{"formula": "TaNb2C3", "sg": "C2/m", "xc": "PET-OMat-S (machine-learned potential)", "lowest optical-branch frequency at the BZ center (negative for an imaginary mode) [cm^-1]": 120.5}
{"formula": "ordered Mg0.75Zn0.25O", "sg": "P4/mmm", "case": "at 20 GPa", "xc": "DFT-PBEsol", "lowest optical-branch frequency at the BZ center (negative for an imaginary mode) [cm^-1]": 152.8, "average high-frequency dielectric constant": 3.502}
{"formula": "antimony telluride", "sg": "R-3m", "case": "-1.5% uniaxial strain along [11-20]", "xc": "PBE+D3(BJ)", "lowest optical-branch frequency at the BZ center (negative for an imaginary mode) [cm^-1]": 51.86}
{"formula": "PbCd2S3", "sg": "Cmmm", "xc": "PET-OMat-S (machine-learned potential)", "lowest optical-branch frequency at the BZ center (negative for an imaginary mode) [cm^-1]": -121.6}
{"formula": "VNiSi4", "sg": "R-3m", "xc": "PET-OMat-S (machine-learned potential)", "lowest optical-branch frequency at the BZ center (negative for an imaginary mode) [cm^-1]": 159.8}
{"formula": "tetragonal ZrOS", "sg": "P4/nmm", "case": "-1% uniaxial strain along [110]", "xc": "DFT-PBE", "lowest optical-branch frequency at the BZ center (negative for an imaginary mode) [cm^-1]": 160.3}
{"formula": "Ta8C5", "sg": "R-3m", "xc": "SevenNet-0 (machine-learned potential)", "lowest optical-branch frequency at the BZ center (negative for an imaginary mode) [cm^-1]": 99.10}
{"formula": "GeBi2Se2Te2", "sg": "I-4m2", "xc": "PET-MAD-S 1.6 (machine-learned potential)", "lowest optical-branch frequency at the BZ center (negative for an imaginary mode) [cm^-1]": -128.3}
{"formula": "B4SbAs2P", "sg": "P-42m", "xc": "GFN1-xTB (tight binding)", "lowest optical-branch frequency at the BZ center (negative for an imaginary mode) [cm^-1]": 137.6}
{"formula": "AlB3N3As", "sg": "Pmm2", "xc": "PBE+D3(BJ)", "lowest optical-branch frequency at the BZ center (negative for an imaginary mode) [cm^-1]": -159.8}
{"formula": "HfSiC2", "sg": "P63mc", "case": "-1.6% biaxial strain in the (0001) plane", "xc": "DFT-PBEsol", "lowest optical-branch frequency at the BZ center (negative for an imaginary mode) [cm^-1]": 32.88}
{"formula": "GeSiO4", "sg": "C2221", "case": "+2% uniaxial strain along [001], other dimensions held", "xc": "DFT-PBEsol", "lowest optical-branch frequency at the BZ center (negative for an imaginary mode) [cm^-1]": 62.07, "average high-frequency dielectric constant": 2.552, "mean long-wavelength refractive index": 1.597}
{"formula": "ZrSnO4", "sg": "Cmmm", "xc": "DFT-PBE", "lowest optical-branch frequency at the BZ center (negative for an imaginary mode) [cm^-1]": 126.2}
{"formula": "alpha-tin monoxide", "case": "+0.8% biaxial strain in the (100) plane", "xc": "PBE+D3(BJ)", "lowest optical-branch frequency at the BZ center (negative for an imaginary mode) [cm^-1]": 110.2}
{"formula": "cuprite (cuprous oxide)", "case": "+3% uniaxial strain along [110]", "xc": "DFT-PBE", "lowest optical-branch frequency at the BZ center (negative for an imaginary mode) [cm^-1]": 56.84}
{"formula": "Cd2STe", "sg": "P3m1", "case": "+1.5% biaxial strain in the (0001) plane", "xc": "DFT-PBEsol", "lowest optical-branch frequency at the BZ center (negative for an imaginary mode) [cm^-1]": 30.53}
{"formula": "ordered SiS0.25Se1.75", "sg": "C2", "xc": "SevenNet-l3i5 (machine-learned potential)", "lowest optical-branch frequency at the BZ center (negative for an imaginary mode) [cm^-1]": 40.08}
{"formula": "MgCu2TiO4", "sg": "P-6m2", "xc": "PET-OMat-S (machine-learned potential)", "lowest optical-branch frequency at the BZ center (negative for an imaginary mode) [cm^-1]": 54.24}
{"formula": "InGaAl2Sb4", "sg": "P-42m", "xc": "MACE-MPA-0+D3(BJ) (machine-learned potential)", "lowest optical-branch frequency at the BZ center (negative for an imaginary mode) [cm^-1]": 45.14}
{"formula": "ordered Mg0.5Zn0.5O", "sg": "Pmc2_1", "case": "+1.6% uniaxial strain along [100], other dimensions held", "xc": "rigid-ion Morse (force field)", "lowest optical-branch frequency at the BZ center (negative for an imaginary mode) [cm^-1]": 101.3}
{"formula": "TaNbO4", "sg": "I41md", "xc": "PET-OMat-S (machine-learned potential)", "lowest optical-branch frequency at the BZ center (negative for an imaginary mode) [cm^-1]": 77.44}
{"formula": "AlNbO4", "sg": "Cmmm", "case": "+0.8% biaxial strain in the (010) plane", "xc": "DFT-PBE", "lowest optical-branch frequency at the BZ center (negative for an imaginary mode) [cm^-1]": -95.21, "average high-frequency dielectric constant": 5.176, "mean long-wavelength refractive index": 2.275}
{"formula": "hafnium diselenide", "case": "2D sheet", "xc": "DFT-PBEsol", "lowest optical-branch frequency at the BZ center (negative for an imaginary mode) [cm^-1]": 96.94}
{"formula": "GaTaC2", "sg": "P6_3mc", "xc": "PET-OMat-S+D3(BJ) (machine-learned potential)", "lowest optical-branch frequency at the BZ center (negative for an imaginary mode) [cm^-1]": 49.65}